Task: estimate the r2SCAN result for monoclinic Mg₁₂S₁₀TeSe (C2, No. 5).
Answer: ΔE_mix vs. C222 Mg₆S₅Se and C222 Mg₆S₅Te 1.123 meV atom⁻¹

Q: What does HSE06 give for rhombohedral intermetallic Ir₃Zn₂ (R3̄m, No. 166)?
A: The DOS within ~0.2 eV of EF is 0.294 states/eV per atom.

Q: What does PET-OMat-S (machine-learned potential) give for a copper atom occupying a nickel lattice site (Cu_Ni) (next to 8 Al, 5 Ni and 1 Ru) in orthorhombic intermetallic RuCo₂Ni₃Al₆ (Pmm2, No. 25) (1 in 6)?
A: The substitution energy E_sub is 0.81 eV.

Task: estimate the PBEsol result for a silver atom occupying a calcium lattice site (Ag_Ca) in tetragonal CaSO₄ (anhydrous calcium sulfate) (I4₁/a, No. 88) (1 in 8).
Answer: substitution energy E_sub 8.42 eV

Task: estimate the r2SCAN result for orthorhombic TaNb₃O₈F₄ (Pmm2, No. 25).
Answer: atomic volume 15.2 A^3/atom

Q: What does mTASK give for tetragonal Al₄PAs₂Sb (I4̄, No. 82)?
A: The me* is 0.28 m₀.

Task: estimate the r2SCAN result for the (010) surface of Ti3Nb (Amm2) (9.5 Å film).
Answer: E_surf 1.93 J m-2

Q: What does PBEsol give for Sr2CuAgZn (Cm)?
A: The K0 is 37 GPa.